Ga3ZnCo in #166; r2SCAN; shear modulus of elasticity 41 GPa; elastic modulus 106 GPa